A surface Al atom (bonded to 4 O, and to N of the adsorbate; 1.7 Å below the adsorbate-free surface's top heavy atom) beside intact adsorbed Al(NMe2)3 on a-Al2O3 with OH coverage of 7.2 nm⁻² (coverage = 0.90/nm2) was studied in r2SCAN+rVV10 (remark: one small patch, and a learned potential made the glass; the surface is metastable, as it has a lower form; at best metastable, as a reacted form is lower; a bond of the surface opens), where its smallest bonded Al–O distance equals 1.79 Å, its d_max(Al–O) equals 2.00 Å and its aluminum–nitrogen bond distance to the adsorbate equals 2.01 Å.